Computed values

C$_{18}$La$_{11}$Mn$_{3}$ (R$\bar{3}$, #148) was studied in r2SCAN, where its per-atom electron population of the occupied C(2p) states equals 3.1 and its band center ε_2p − E$_{VBM}$ of occupied C states equals -4.25 eV.
Mn$_{3}$O$_{24}$P$_{6}$Sn$_{2}$V (R3, #146) was studied in r²SCAN+U, where its per-atom electron population of the occupied Mn(3d) states equals 5.0, its band center ε_3d − E$_{VBM}$ of occupied Mn states equals -3.05 eV, its per-atom electron population of the occupied Sn(5s) states equals 1.3, its band center ε_5s − E$_{VBM}$ of occupied Sn states equals -5.04 eV, its per-atom electron population of the occupied Sn(5p) states equals 0.8 and its band center ε_5p − E$_{VBM}$ of occupied Sn states equals -6.03 eV.
Within r2SCAN, La12Co6Cu (Im-3) is found to have a per-atom electron population of the occupied Cu(3d) states of 9.8 and a mean energy of the filled copper 3d states measured from the Fermi level of -2.38 eV.
Au$_{3}$La$_{2}$Sb (Pmm2, #25) was studied in r2SCAN, where its per-atom electron population of the occupied Sb(5s) states equals 1.6, its mean energy of the filled antimony 5s states measured from the Fermi level equals -9.76 eV, its per-atom electron population of the occupied Sb(5p) states equals 3.8 and its mean energy of the filled antimony 5p states measured from the Fermi level equals -2.98 eV.
AlB$_{2}$Fe$_{5}$Ti$_{2}$ (P4/mbm, #127) was studied in r2SCAN, where its per-atom electron population of the occupied Ti(3d) states equals 2.9, its mean energy of the filled titanium 3d states measured from the Fermi level equals -2.31 eV, its per-atom electron population of the occupied Fe(3d) states equals 6.9, its mean energy of the filled iron 3d states measured from the Fermi level equals -2.32 eV, its per-atom electron population of the occupied Al(3p) states equals 2.5 and its mean energy of the filled aluminum 3p states measured from the Fermi level equals -3.59 eV.
Bi$_{2}$CmO$_{4}$Br (P4/mmm, #123) was studied in r2SCAN, where its occupation number n_5f per Cm atom equals 7.1, its centre of the filled Cm 5f band with respect to the valence band maximum equals -1.23 eV, its per-atom electron population of the occupied O(2p) states equals 4.9, its band center ε_2p − E$_{VBM}$ of occupied O states equals -3.38 eV, its per-atom electron population of the occupied Br(4p) states equals 5.6 and its band center ε_4p − E$_{VBM}$ of occupied Br states equals -2.63 eV.
O$_{12}$Tl$_{6}$W (R$\bar{3}$, #148) was studied in r2SCAN, where its per-atom electron population of the occupied Tl(6s) states equals 0.8, its band center ε_6s − E$_{VBM}$ of occupied Tl states equals -5.11 eV, its per-atom electron population of the occupied Tl(6p) states equals 0.7, its band center ε_6p − E$_{VBM}$ of occupied Tl states equals -2.86 eV, its per-atom electron population of the occupied W(5d) states equals 3.0 and its band center ε_5d − E$_{VBM}$ of occupied W states equals -3.84 eV.
Within r2SCAN, AlGa$_{6}$In$_{2}$ (Cmmm, #65) is found to have a per-atom electron population of the occupied In(5s) states of 1.2, a mean energy of the filled indium 5s states measured from the Fermi level of -4.69 eV, a per-atom electron population of the occupied In(5p) states of 1.7, a mean energy of the filled indium 5p states measured from the Fermi level of -4.25 eV, a per-atom electron population of the occupied Ga(4s) states of 1.2 and a mean energy of the filled gallium 4s states measured from the Fermi level of -5.62 eV.
KCrO3Cl (P21/c) was studied in r2SCAN, where its per-atom electron population of the occupied K(3p) states equals 6.0, its band center ε_3p − E$_{VBM}$ of occupied K states equals -10.65 eV, its per-atom electron population of the occupied Cr(3d) states equals 4.0, its band center ε_3d − E$_{VBM}$ of occupied Cr states equals -3.26 eV, its per-atom electron population of the occupied Cl(3p) states equals 5.4 and its band center ε_3p − E$_{VBM}$ of occupied Cl states equals -1.42 eV.
Within r²SCAN+rVV10, CdLiTe$_{2}$Tl (C2/m, #12) is found to have a per-atom electron population of the occupied Tl(6s) states of 1.9, a band center ε_6s − E$_{VBM}$ of occupied Tl states of -4.76 eV, a per-atom electron population of the occupied Tl(6p) states of 1.1, a per-atom electron population of the occupied Cd(4d) states of 10, a band center ε_4d − E$_{VBM}$ of occupied Cd states of -8.42 eV and a per-atom electron population of the occupied Te(5s) states of 1.8.
La$_{4}$N$_{2}$Se$_{3}$ (C2/c, #15) was studied in r²SCAN+rVV10, where its per-atom electron population of the occupied La(5d) states equals 1.7, its band center ε_5d − E$_{VBM}$ of occupied La states equals -2.27 eV, its per-atom electron population of the occupied La(4f) states equals 0.2, its band center ε_4f − E$_{VBM}$ of occupied La states equals -0.93 eV, its per-atom electron population of the occupied N(2p) states equals 3.8 and its band center ε_2p − E$_{VBM}$ of occupied N states equals -1.01 eV.
Within r2SCAN, Ag$_{2}$GeS$_{4}$Si (Pmn2$_{1}$, #31) is found to have a per-atom electron population of the occupied S(3p) states of 4.7 and a band center ε_3p − E$_{VBM}$ of occupied S states of -3.21 eV.
Within r²SCAN+U, F$_{8}$NiSb$_{2}$ (C2/c, #15) is found to have a per-atom electron population of the occupied F(2p) states of 5.6 and a band center ε_2p − E$_{VBM}$ of occupied F states of -3.22 eV.
GaIr$_{4}$Sc$_{2}$Si$_{3}$ (P$\bar{4}$m2, #115) was studied in r2SCAN, where its per-atom electron population of the occupied Ga(4p) states equals 2.3, its mean energy of the filled gallium 4p states measured from the Fermi level equals -4.30 eV, its per-atom electron population of the occupied Si(3p) states equals 2.8 and its mean energy of the filled silicon 3p states measured from the Fermi level equals -4.47 eV.
La$_{2}$N$_{6}$SrTa$_{2}$ (I4/mmm, #139) was studied in r2SCAN, where its per-atom electron population of the occupied La(5d) states equals 1.3, its band center ε_5d − E$_{VBM}$ of occupied La states equals -3.13 eV, its per-atom electron population of the occupied La(4f) states equals 0.2, its band center ε_4f − E$_{VBM}$ of occupied La states equals -2.29 eV, its per-atom electron population of the occupied Ta(5d) states equals 2.7 and its band center ε_5d − E$_{VBM}$ of occupied Ta states equals -3.93 eV.
Within r2SCAN, Ta$_{4}$TiW (C2/m, #12) is found to have a per-atom electron population of the occupied Ti(3d) states of 2.8, a mean energy of the filled titanium 3d states measured from the Fermi level of -1.34 eV, a per-atom electron population of the occupied Ta(5d) states of 4.1, a mean energy of the filled tantalum 5d states measured from the Fermi level of -1.84 eV, a per-atom electron population of the occupied W(5d) states of 5.1 and a mean energy of the filled tungsten 5d states measured from the Fermi level of -1.91 eV.